DFT results

Compound; Space group; Case; Functional; Lowest optical-branch frequency at the BZ center (negative for an imaginary mode) [cm-1]
Sr7CaAs4; R3m; on the lattice of Sr7CaP4; HSE06; 49.88